Formula  Space group  Case  Method  Remark  net magnetic moment μ [μB/atom]  experimental value
Fe2 Sb1 Se1  P6̄m2, hexagonal  -  DFT (LDA)  -  0.61  -
TiVCrN₃ (titanium vanadium chromium nitride)  P3̄m1, trigonal  -  DFT-PBEsol  -  0.34  -
Cu2MnIn  Fm-3m  -  LAK  -  0.99  saturation moment per atom 0.988 μB (L2_1)
CoRhNi2Cu2  Pmm2  1 + 1 superlattice  DFT (LDA)  -  0.54  -
SrEuSi4  I-4m2  -  DFT (r2SCAN)  -  1.14  -
CuNiMnIn intermetallic  P4/nmm, tetragonal  1/1 superlattice  revPBE  -  0.97  -
IrCo₂Pt intermetallic  C2/m, monoclinic  -  DFT (LDA)  -  0.88  -
Mn1 S1 Te1  P2/m, monoclinic  -  LDA (VWN)  -  0.88  -
FeRuCo₂Ni₂ intermetallic  Pm, monoclinic  1/1 superlattice  DFT-PBEsol  -  1.12  -
Ce2 I2 Te1  -  atomically thin sheet, 2L, parallel, top-layer I over bottom-layer Ce  DFT-PBEsol  -  0.46  -
EuIn₂Si₂ (europium indium silicide)  P4mm, tetragonal  -  DFT-PBEsol  -  1.37  -
Co1 Fe2 Ni2 Pd2 Pt1  Pmmm, orthorhombic  2/2 superlattice  revPBE  -  1.30  -
HfFeNi intermetallic  P4̄m2, tetragonal  2/2 superlattice  DFT-PBE  -  0.50  -
TiWAl2Co2  P-4m2  2 + 2 superlattice  DFT-PBEsol  -  0.04  -
Co₃Ni intermetallic  Imm2, orthorhombic  -  DFT (LDA)  -  1.35  -
CoPtNi  Imm2  -  LAK  -  1.05  -
Cu2AlInO4  P3m1  1 + 1 superlattice  DFT-PBE  -  0.08  -
Co1 Cu1 Ge1 Mn2 Sn1  P6̄m2, hexagonal  1/1 superlattice  DFT (LDA)  -  1.16  -
GdScO3  P3m1  1 + 1 superlattice  B3LYP+D3(BJ)-ATM  -  1.40  -
Co₂NiPtCu₄ intermetallic  P4mm, tetragonal  2/2 superlattice  DFT-PBE  -  0.49  -
SrCaCo2O4  P4/mmm  1 + 1 superlattice  WC  -  0.52  -
MnBi₂Te₄ (manganese bismuth telluride)  -  atomically thin sheet, 2L, θ = 0°, Te aligned over a deeper Te atom  DFT (LDA)  -  0.71  -
ordered MnAs₀.₅P₀.₅  Pmc2₁, orthorhombic  3/3 superlattice  DFT-PBEsol  -  0.66  -
Cd₂MnNiO₄ (cadmium manganese nickel oxide)  P3m1, trigonal  2/2 superlattice  DFT-PBE  not the ground state  0.84  -
As1 Br1 V1  -  atomically thin sheet, 2L, parallel, top-layer As over bottom-layer Br  DFT (LDA)  -  0.17  -
2H-barium manganite  P6₃/mmc, hexagonal  -  DFT (r2SCAN)  not the ground state  0.60  -
MnFeCoNi₂ intermetallic  Pc, monoclinic  2/2 superlattice  RPBE  -  1.75  -
MoVSe₄ (molybdenum vanadium selenide)  P6̄m2, hexagonal  -  DFT (LDA)  -  0.11  -
CaCoO₂ (calcium cobalt oxide)  P4/mmm, tetragonal  -  WC  -  0.51  -
NiPtFe2  P4/mmm  1 + 1 superlattice  LDA (VWN)  -  1.62  -
Hf2 N6 Nb1 V1 Zr2  P3m1, trigonal  1/1 superlattice  hybrid DFT (HSE06)  not the ground state  0.21  -
Mn3Cu3Sn2  P-6m2  1 + 1 superlattice  DFT (r2SCAN)  -  1.39  -